First-principles data

* Sc3AgZn8 (space group P3m1): HSE03 (remark: doubtful) mixing energy relative to ScZn2 and AgZn2 in the P63/mmc structure -28.85 meV/atom